r2SCAN+rVV10 on rescaled PBEsol geometries predicts that the solute Mn on the (110) surface of W (Im-3m) (unreconstructed, with the step along [1-11], on the vicinal (5 4 -1) surface with terraces 11.6 Å wide, one Mn per 8.2 Å of step) (remark: this method missed its lab check; a single point with large forces left, so relaxing it would change the energy; relaxed with another moment than this method's) has a step binding energy (most stable step site vs. most stable terrace site, positive if the step is favored) of 0.50 eV, a change in step formation energy per unit length when Mn moves from a terrace site to a step site of -61 meV/Å, a log₁₀ of the step/terrace Boltzmann population ratio per site at 25 °C (lowest-energy site of each, dilute limit) of 8.4, a log₁₀ of the step/terrace Boltzmann population ratio per site at 200 °C (lowest-energy site of each, dilute limit) of 5.3 and a log₁₀ of the step/terrace Boltzmann population ratio per site at 400 °C (lowest-energy site of each, dilute limit) of 3.7. DFT (PBEsol) gives the solute Sb on the (100) surface of Cu (Fm-3m) (unreconstructed, with the step along [011], on the vicinal (9 -1 1) surface with terraces 11.4 Å wide, one Sb per 7.6 Å of step) (remark: the same calculation in r2SCAN+rVV10 missed its lab check) a step binding energy (most stable step site vs. most stable terrace site, positive if the step is favored) of 0.21 eV, a change in step formation energy per unit length when Sb moves from a terrace site to a step site of -27 meV/Å, a log₁₀ of the step/terrace Boltzmann population ratio per site at 25 °C (lowest-energy site of each, dilute limit) of 3.5, a log₁₀ of the step/terrace Boltzmann population ratio per site at 200 °C (lowest-energy site of each, dilute limit) of 2.2 and a log₁₀ of the step/terrace Boltzmann population ratio per site at 400 °C (lowest-energy site of each, dilute limit) of 1.5.